When H$_{2}$O$_{2}$ on unpassivated, bare Al(111) (coverage 0.91 per nm², reacted: split into OH2 (on Al) and O (on Al), 1 O-O and 1 O-H bonds opened and 1 O-H bond formed) is calculated with vdW-DF2 (remark: the same calculation in r2SCAN+rVV10 missed its lab check), the reactive adsorption energy from the gas (negative if exothermic) is -6.11 eV. We ran DFT-HSE06 on C_i near the interface of nitrided SiO$_{2}$ with polar-face 4H-SiC (0.6 Å into the amorphous SiO2 from interface 2, the C face, (000-1), of 4H-SiC against nitrided SiO2, bonded to 1 N + 1 O + 1 Si at charge +2, bonded to 1 N + 1 O + 2 Si at charge -2) (remark: one site in one model; shallow levels aren't counted; includes a wider rearrangement of the stack) and found that its stable charge with the Fermi level at the VBM of 4H-SiC is 0.00 e and its stable charge with the Fermi level at the CBM of 4H-SiC is -1 e. We ran DFT-r2SCAN on P on the Co sublattice at the Σ3 (112)[1$\bar{1}$0] symmetric tilt GB of CaF2-type CoSi$_{2}$ (most favorable segregation site, 1 solute per 1.04 nm²) and found that its shortest P-Co distance from the solute is 2.23 Å, its shortest P-Si distance from the solute is 2.36 Å, its Bader charge of the P solute is -1.51 e and its Voronoi volume of the P solute is 12.2 Å³. When C on B's site next to C on N's site in h-BN in P63/mmc (at the measured lattice, charge -1, spin 1/2, about C2v symmetry, nucleus: C with 1 C at 1.40 Å and 2 B at 1.48 Å, part of the defect, 1.4 Å from the atom with the most spin) is calculated with r2SCAN on HSE06 geometries, the net spin on the atom (in its Voronoi cell) is -0.005 electrons. We ran DFT-PBEsol on the band of the antisymmetric N-C stretch of CH3 bonded to N (2 modes per cell) at the reacting site before the step N-Hf(NH2)(NMe2)2* + NH3 → N-Hf(NH2)2(NMe2)* + HNMe2 (earlier: Hf(NMe2)4 binds at N-H and loses NMe2 as HNMe2, then NH3 replaces the grafted group's NMe2 with NH2, releasing HNMe2) on β-Si$_{3}$N$_{4}$(0001) (NH$_{2}$: 6.0 nm⁻², NH: 6.0 nm⁻²) (1.5 nm² per periodic cell) (remark: not checked against measurements; rough, from few k-points) and found that its infrared intensity (per cell, summed over both in-plane directions) is 90 km/mol. When an O atom (bonded to 3 Ga; 3.55 Å from the defect) at interstitial H (charge -1; as H on metal; nearest metals Ga at 1.6 Å, Ga at 2.3 Å, Ga at 2.6 Å, Ga at 3.0 Å and Ga at 3.2 Å) in gallium zinc oxide (amorphous, 5 Ga per 1 Zn) is calculated with DFT-r2SCAN (remark: such values missed their lab check; a learned potential made the glass; usually not the lowest form at this charge), the quadrupole coupling C_Q of ¹⁷O is 4.86 MHz and the field-gradient asymmetry η is 0.26. We ran r2SCAN on r2SCAN+rVV10 geometries on an N atom (in C12H33HfN4, which has no bond to the surface; bonded to H, 2 C and Hf) of reacted Hf(NEtMe)4 (turned into C12H33HfN4 (with H from the slab, with no bond to the surface)) on (0001) surface of ruthenium with every fcc hollow occupied by one hydrogen atom (coverage = 0.63/nm2) (remark: other products may be lower; the hole is probably overscreened in this small cell) and found that its Bader charge of N (with the core hole, counting its charge) is -1.24 e and its adsorbate's gain of Bader electrons with the core hole (which overstates the charge transfer) is 0.38. We ran r2SCAN with half a core hole on an O atom (of a hydroxyl; neighbours Zn at 1.97 Å (which has 4 O), Zn at 1.98 Å (4 O), Zn at 2.46 Å (5 O); H at 0.971 Å; 0.97 Å from the defect) at interstitial H (charge +1; as a hydroxyl; nearest metals Zn at 2.3 Å, Zn at 2.3 Å, Zn at 2.5 Å, Zn at 2.6 Å and Zn at 2.6 Å) in gallium zinc oxide (amorphous, 1 Ga per 5 Zn) (convolved with a 1 eV broadening function, energies calibrated on the observed peak of ZnO) (remark: such values missed their lab check; a learned potential made the glass) and found that its onset of the O K-edge absorption (where the cross-section reaches 0.25 Mb) is 533.62 eV, its centroid of the O K-edge absorption (over 528 to 548 eV) is 540.13 eV and its peak energy of the O K-edge absorption (the only peak) is 538.8 eV. When the band of the C-H stretch of CH bonded to two C and Ru (5 modes per cell) at the reacting site before the step O-H* + O-Ru(C5H5)* → (O)2Ru* + CpH (earlier: RuCp2 binds at O-H and loses Cp as CpH) on amorphous SiO$_{2}$ with 4.1 OH/nm² (1.5 nm² per periodic cell) is calculated with rev-vdW-DF2 (remark: not checked against measurements; one small patch, and a learned potential made the glass), the infrared intensity (per cell, field normal to the surface) is 1.1 km/mol. When an O atom (bonded to 3 In; 3.29 Å from the defect) at an O vacancy (charge 0; the missing O was bonded to 4 In; nearest metals In at 1.8 Å, In at 1.9 Å, In at 2.3 Å, In at 2.8 Å and Zn at 3.8 Å) in non-crystalline In–Ga–Zn oxide with [In]:[Ga]:[Zn] = 3:1:1 is calculated with LAK on r2SCAN geometries (remark: such values missed their lab check; a learned potential made the glass; the structure isn't a minimum in HSE06; includes a lasting rearrangement of the glass), the quadrupole coupling C_Q of ¹⁷O is 3.52 MHz. We ran DFT-r2SCAN on an O atom (bonded to 4 In; 3.11 Å from the defect) at interstitial H (charge +1; as a hydroxyl; nearest metals Zn at 2.3 Å, Zn at 2.5 Å, In at 2.8 Å, In at 2.8 Å and In at 3.0 Å) in indium zinc oxide (amorphous, 1 In per 3 Zn) (remark: such values missed their lab check; a learned potential made the glass; includes a lasting rearrangement of the glass) and found that its quadrupole coupling C_Q of ¹⁷O is -2.01 MHz and its field-gradient asymmetry η is 0.11. When the reactant adduct in the vapor-phase protolysis step AlF$_{3}$ + CH$_{3}$CH$_{2}$OH → Al(CH$_{3}$CH$_{2}$O)F$_{2}$ + HF (S = 0) is calculated with PBE0-D3(BJ)//ωB97X-D3(BJ) (remark: not checked against measurements), the enthalpy at 298 K relative to the separated reactants is -145.0 kJ/mol. We ran a mean-field microkinetic model on optB88-vdW//rev-vdW-DF2 (worse than guessing on published processes) on thermal ALD of Mo on Mo(110) from MoO2(acac)2, then AlH3(N(CH3)3) (doses: 10 Pa for 2 s then 100 Pa for 10 s, with 5 s purges, acac: acetylacetonate) (remark: this model missed its lab check; the model has no sink for the precursor's carbon, so any that stays limits growth; saturation is unsure, as dense layers rebuild the surface; the cycles deposit an excess of the co-reactant's metal, with solid Al2O3 favoured; the co-reactant alone keeps depositing its own metal; not yet steady) and found that its net Mo growth per cycle (300 °C) is 0.00 atoms/nm². We ran HSE06 on r2SCAN geometries on an O atom (bonded to 1 In, 1 Ga and 2 Zn; 3.93 Å from the defect) at interstitial H (charge -1; as a hydroxyl; nearest metals Ga at 2.3 Å, Zn at 2.4 Å, In at 2.7 Å, Zn at 2.8 Å and In at 2.9 Å) in non-crystalline In–Ga–Zn oxide with [In]:[Ga]:[Zn] = 5:1:3 (remark: such values missed their lab check; a learned potential made the glass; it may ionize in a larger cell; metals trap two of the electrons, and in HSE06 such forms are almost never as stable as charge +1; includes a lasting rearrangement of the glass) and found that its quadrupole coupling C_Q of ¹⁷O is -1.66 MHz. We ran DFT (LDA) on HfO$_{2}$ in the tetragonal P42/nmc structure with Mg replacing 6.25% of the cations, charge-balanced by vacancies on 3.12% of the O sites (ε$_{xx}$ = ε$_{yy}$ = -2% referred to the polar phase's (001) plane, this phase's own lowest-energy orientation, one SQS realization, Hf$_{30}$Mg$_{2}$O$_{62}$) (remark: not checked against measurements; the tetragonal cell is distorted, and is tetragonal only on average) and found that its calculated band gap (counting any defect levels) is 4.21 eV. When gaseous AlF2 (name: aluminium difluoride) is calculated with binary-encounter-Bethe (BEB) theory on G0W0 levels//ωB97X-D3(BJ) (remark: not checked against measurements), the electron-impact ionization rate coefficient (Maxwellian electrons, kT = 2 eV) is 9.2e-17 m³/s, the electron-impact ionization rate coefficient (Maxwellian electrons, kT = 3 eV) is 7.4e-16 m³/s, the electron-impact ionization rate coefficient (Maxwellian electrons, kT = 5 eV) is 5e-15 m³/s and the electron-impact ionization rate coefficient (Maxwellian electrons, kT = 10 eV) is 2.9e-14 m³/s. We ran LAK ΔSCF on r2SCAN geometries on a Ga atom (with a share of the trapped electrons; neighbours O at 1.86, 1.91 and 1.95 Å; nearest metal Ga at 2.54 Å; 1.65 Å from the defect) at an O vacancy holding one H (charge -1; as H on metal; the missing O was bonded to 1 In and 2 Ga; nearest metals Ga at 1.7 Å, Ga at 1.8 Å, In at 2.4 Å, Zn at 2.8 Å and Zn at 3.2 Å) in InGaZnO$_{4}$ in the amorphous state (remark: not checked against measurements; a learned potential made the glass; metals trap two of the electrons, and in HSE06 such forms are almost never as stable as charge +1; without the cell's charged background, about 0.2 eV higher per unit of positive charge) and found that its core-level Ga 2p binding-energy shift (relative to its element's mean in the defect-free film) is -0.72 eV. When an O atom (bonded to 2 Ga and 1 Zn; 3.11 Å from the defect) at an O vacancy (charge 0; the missing O was bonded to 2 Ga and 1 Zn; nearest metals Ga at 1.7 Å, Zn at 1.7 Å, Ga at 2.4 Å, Ga at 3.2 Å and Ga at 3.5 Å) in gallium zinc oxide (amorphous, 2 Ga per 1 Zn) is calculated with DFT-r2SCAN (remark: not checked against measurements; a learned potential made the glass; with the core hole its sign may differ), the initial-state O 1s binding-energy shift (relative to its element's mean in the defect-free film) is 0.12 eV and the initial-state O 1s binding-energy shift (relative to the same atom without the defect) is 0.39 eV. We ran r2SCAN molecular dynamics on the Ga recoil in GaN in P6$_{3}$mc (wurtzite, PKA bonded to 4 N, 192-atom supercell at 0 K, recoil along [-0.7 1 -0.3 0.12], 50° from the nearest bond direction, impact parameter 0.8 Å to the Ga atom 3.1 Å ahead) (remark: not checked against measurements; from the kinematics of one head-on collision with a free atom) and found that its minimum Xe ion energy to give the threshold recoil (for any lasting damage) is 37.7 eV and its minimum electron energy to give the threshold recoil (for any lasting damage) is 660 keV. When the recoil ejection of WH from the surface of (110) surface of tungsten, initially bare, with 28.3 hydrogen atoms added per square nanometer (kick along the outward normal to the group WH as a whole, which has 10 W-W and 4 W-H bonds to the surface and whose W lies 1.73 Å below the highest atom, 0.85 nm² cell at 0 K, one trajectory after a recoil of 11.28 eV, the departing fragment being the kicked atoms with any ligands that hung on them, less any that have broken away) is calculated with r2SCAN molecular dynamics, the rise of the departing fragment (at 16.19 fs) is 0.54 Å, the rise of the departing fragment (at 31.8 fs) is 1.02 Å, the rise of the departing fragment (at 50.73 fs) is 1.54 Å, the rise of the departing fragment (at 71.3 fs) is 2.01 Å, the rise of the departing fragment (at 96.99 fs) is 2.51 Å and the rise of the departing fragment (at 130.39 fs) is 3.01 Å. We ran PBEsol on HSE06 geometries on a defect pair of a substitutional S dopant and a substitutional As dopant in Si-I (charge 0, spin 1/2, about Cs symmetry, nucleus: Si with 4 Si at 2.36 to 2.37 Å, 5.87 Å from the atom with the most spin, mean of 2 alike) (remark: the cell is far too small for this state) and found that its net spin on the atom (in its Voronoi cell) is 0.009 electrons. When a surface O atom (bonded to Zn, and to Si of the adsorbate; accepting an H bond from O; 0.6 Å above the adsorbate-free surface's top heavy atom) beside reacted trisilylamine (split into H8NSi3 (on O and Zn) and H (on Zn)) on (0001) face of wurtzite-structure ZnO after hydroxylation, carrying 5.6 OH bridges per nm² (coverage = 0.92/nm2) is calculated with PBEsol ΔSCF on r2SCAN+rVV10 geometries (remark: its lab check passed, but had no case like this; the slab has an unscreened polarization field; the slab's own field lowers the top's lines by roughly 0.2 eV against the substrate's; other products may be lower), the core-level O 1s binding energy (from the vacuum level of the adsorbate-free surface, calibrated to one measured line) is 533.97 eV and the core-level O 1s binding-energy shift (relative to the substrate's own line) is 0.45 eV. We ran RPBE//r2SCAN+rVV10 on the reaction H2O(g) → O(surface) + H2(g) on 4H-SiC(000$\bar{1}$) with one H on each top C atom, after adsorbing 6.1 O per nm² (0.98 nm² slab cell) (remark: r2SCAN+rVV10 missed its lab check on metals; a rebuilt layer, which a real surface needn't reach; on the hexagonally stacked one of this polytype's two terraces; this coverage is unstable against its neighbours, or a lower structure was missed) and found that its mean reaction energy (from zero up to this coverage) is 0.35 eV. When a defect pair of the H interstitial and substitutional Mg on the Ti site in rutile O$_{2}$Ti (charge 0, spin 1/2, about C1 symmetry, nucleus: O with 3 Ti at 1.92 to 2.01 Å, 2.69 Å from the atom with the most spin) is calculated with DFT-HSE06 (remark: this charge is never the stable one), the net p spin on the atom (in its PAW sphere) is 0.020 electrons.